When a free-standing 2D crystal of BiSbTe3 is calculated with DFT (PBEsol) (remark: doubtful), the VBM depth below vacuum is 4.25 eV.
When a sheet of BiSbSe3 is calculated with HSE06 hybrid DFT, the VBM depth below vacuum is 6.02 eV.
We ran HSE06+D3(BJ) on a free-standing 2D crystal of ZnIn2S4 (remark: doubtful) and found that its VBM depth below vacuum is 4.26 eV.
We ran DFT (PBE) on a free-standing 2D crystal of PbF2 and found that its VBM depth below vacuum is 6.99 eV.
When a sheet of ZrSSe (+3% biaxial strain in its plane) is calculated with optB88-vdW (remark: doubtful), the VBM depth below vacuum is 6.27 eV.
When a free-standing 2D crystal of ordered Sn0.5Ge0.5Se (-1% uniaxial strain along a shortest lattice vector) is calculated with HSE06 hybrid DFT (remark: doubtful: the k-points may have missed a band edge, or a crossing of bands), the VBM depth below vacuum is 5.07 eV.
When a sheet of Ge2SSe (+2.4% biaxial strain in its plane) is calculated with HSE06@PBE, the VBM depth below vacuum is 5.27 eV.
When a free-standing 2D crystal of SnS2 is calculated with rSCAN, the VBM depth below vacuum is 7.19 eV.